Calculated properties

Q: What does GGA-PBEsol give for C3NbVW (#38)?
A: The energy of formation is -0.2 eV/atom.

Q: What does MS-B86bl give for TiPtGe (P-6m2)?
A: The energy of formation is -0.9 eV/atom.

Task: estimate the HSE result for GeO4Rh (#65).
Answer: energy of formation -1.1 eV/atom

Task: estimate the BEEF-vdW result for BrF2K (#194).
Answer: energy of formation -1.9 eV/atom

Q: What does r²SCAN+rVV10 give for AlCuNiTi (#216)?
A: The energy of formation is -0.5 eV/atom.

Task: estimate the r²SCAN result for SiTi2 (#129).
Answer: energy of formation -0.7 eV/atom

Task: estimate the GGA-PBEsol result for ordered Sn0.5Si0.5Ge2N4 (#6) (remark: doubtful: two programs disagree under PBEsol).
Answer: energy of formation -0.2 eV/atom

Task: estimate the r²SCAN result for Co2Sn2Sr (#139).
Answer: energy of formation -0.1 eV/atom

Task: estimate the HSE result for Al4Se3O2 (C2/m).
Answer: energy of formation -1.3 eV/atom

Task: estimate the r²SCAN result for FMgO (#12).
Answer: energy of formation -2.7 eV/atom

Task: estimate the r²SCAN+D3(BJ) result for GaLa2Sn (#38) (remark: doubtful: it includes the strain energy of another functional's geometry).
Answer: energy of formation -0.8 eV/atom

Task: estimate the r²SCAN result for SrLaAuSTe2 (Cmcm).
Answer: energy of formation -1.6 eV/atom

Q: What does PET-OMat-S (machine-learned potential) give for Ag2SiTe4Zn (#121)?
A: The energy of formation is -0.2 eV/atom.

Q: What does r²SCAN+D3(BJ) give for HgI2Br (P1)?
A: The energy of formation is -0.6 eV/atom.

Q: What does r²SCAN+rVV10 give for SeSn3Te5Zn3 (#8)?
A: The energy of formation is -0.3 eV/atom.

Q: What does r²SCAN give for InGa2B2P5 (R3m)?
A: The energy of formation is -0.1 eV/atom.

Q: What does optB88-vdW give for Ge2SrTe3 (#164)?
A: The energy of formation is -0.6 eV/atom.

Q: What does GGA-PBEsol give for Ni3Ta (#223)?
A: The energy of formation is -0.3 eV/atom.

Q: What does r²SCAN give for AgCs2O2Rb3Te (#25)?
A: The energy of formation is -1.1 eV/atom.

Q: What does GGA-PBEsol give for K2O4PTl (#121)?
A: The energy of formation is -1.9 eV/atom.

Task: estimate the LDA result for CdPb3Te4 (Pmm2) (remark: doubtful: it includes the strain energy of another functional's geometry).
Answer: energy of formation -0.3 eV/atom

Q: What does SCAN give for BeTa (#63)?
A: The energy of formation is -0.1 eV/atom.

In the lab, Al3Ni2 (P-3m1) shows a formation enthalpy of -282.42 kJ/mol (298 K).
Task: estimate the optB88-vdW result for delta-Al3Ni2.
Answer: energy of formation -0.7 eV/atom

Task: estimate the r²SCAN result for Cd3Hg3S4Se2 (#8).
Answer: energy of formation -0.5 eV/atom

Q: What does SG4 give for ordered W1.5Mo3.5Ta (#71)?
A: The energy of formation is -0.1 eV/atom.

Q: What does r²SCAN give for HRhO2 (Pmn21) (remark: doubtful: it includes the strain energy of another functional's geometry)?
A: The energy of formation is -0.9 eV/atom.

Q: What does GGA-PBEsol give for ordered Mg0.25Cd0.75Te (#121)?
A: The energy of formation is -0.5 eV/atom.

Task: estimate the r²SCAN+D3(BJ)-ATM result for BaBr2O4 (#68).
Answer: energy of formation -0.9 eV/atom

Q: What does OFR2 give for AgMg2Pd (#123)?
A: The energy of formation is -0.4 eV/atom.

Q: What does PET-MAD-S 1.6 (machine-learned potential) give for ordered Cs0.5Rb0.5NaS (#99)?
A: The energy of formation is -1.3 eV/atom.

Q: What does HSE give for Rh3Ti5 (#123) (remark: doubtful: it includes the strain energy of another functional's geometry)?
A: The energy of formation is -0.8 eV/atom.

Task: estimate the HSE result for A15 AuNb3 (remark: doubtful: it includes the strain energy of another functional's geometry).
Answer: energy of formation -0.1 eV/atom